Simulation summary

orthorhombic Nb3TaC4 (space group Imm2), same cell size and shape as TaNb3N4 | PBEsol | density of states within about 0.2 eV of the Fermi level 0.718 states/eV per atom
hexagonal AlIrTh (space group P-62m), same cell size and shape as ThIrGa | LDA | density of states within about 0.2 eV of the Fermi level 0.634 states/eV per atom
monoclinic TiHfSe4 (space group C2/m), -0.75% (001) biaxial strain | PBE+D3(BJ) | density of states within about 0.2 eV of the Fermi level 0.210 states/eV per atom | energy relative to the unstrained cell 0.716 meV/atom | mean in-plane stress, positive in tension -0.591 GPa
hexagonal BiNi3Mn3P2 (space group P-6) | PBE | density of states within about 0.2 eV of the Fermi level 0.725 states/eV per atom | spin polarisation near the Fermi level -10.46 % | largest spin moment on one atom 2.781 μB